DFT results

r2SCAN+rVV10 gives a Ru(0001)/TiSi(210) stack an ideal work of separation (W_sep) of 4.55 J m-2, a shortest distance across the interface of 2.27 angstrom and a contact potential across the interface of 0.598 eV.
r2SCAN+rVV10 predicts that an Ar(110)/MgPdF6(01-12) stack, fit 2 has an ideal work of separation (W_sep) of 0.105 J m-2, a shortest distance across the interface of 3.08 angstrom and an interfacial dipole energy of -0.293 eV.
r2SCAN+rVV10 gives a LaOCl(001)/Pb2ZrTiO6(110) [perovskite (100)] stack an ideal work of separation (W_sep) of 0.621 J m-2, a shortest distance across the interface of 2.72 angstrom and an interfacial dipole energy of -0.490 eV.
r2SCAN+rVV10 predicts that Fm-3m CaF2(110) on P2/c Lu2WO6(001) has an ideal work of separation (W_sep) of 1.90 J m-2, a shortest distance across the interface of 2.14 angstrom and an interfacial dipole energy of -1.43 eV.
r2SCAN+rVV10 gives an Os(0001)/Nb3Au(111) stack an ideal work of separation (W_sep) of 5.12 J m-2, a shortest distance across the interface of 2.53 angstrom and a contact potential across the interface of 1.42 eV.
r2SCAN+rVV10 gives a MgO(100)/AlInAs2(100) [zincblende (110)] stack, fit 2 an ideal work of separation (W_sep) of 0.469 J m-2, a shortest distance across the interface of 1.81 angstrom and an interfacial dipole energy of -1.69 eV.
r2SCAN+rVV10 gives a CaZrO3(010)/BaTe(100) stack an ideal work of separation (W_sep) of 0.698 J m-2, a shortest distance across the interface of 2.61 angstrom and an interfacial dipole energy of 0.187 eV.
r2SCAN+rVV10 predicts that P4/nmm BiOBr(001) on Pm-3m SrTiO3(100) has an ideal work of separation (W_sep) of 0.449 J m-2, a shortest distance across the interface of 2.94 angstrom and an interfacial dipole energy of -0.807 eV.